Simulation summary

[r2SCAN] LaMgNiGa2 (space group Imm2): bare intraband plasma frequency ħω_p = 4.29 eV, lowest plasmon energy ħω_pl = 13.03 eV, plasmonic quality factor −ε1/ε2 at 633 nm = 0.06, solar absorptivity of the opaque material = 41 %, luminous transmittance T_lum for a 10 nm thin film = 26 %, hyperbolic bandwidth = 0.00 eV